CaSrF2I2 (R-3m) / PET-MAD-S 1.6+D3(BJ) (machine-learned potential) (remark: without LO-TO splitting) / highest zone-center phonon 268 cm-1
Zr2TiPdSi4 (Pm) / r2SCAN meta-GGA / density of states within about 0.2 eV of the Fermi level 0.488 states/eV per atom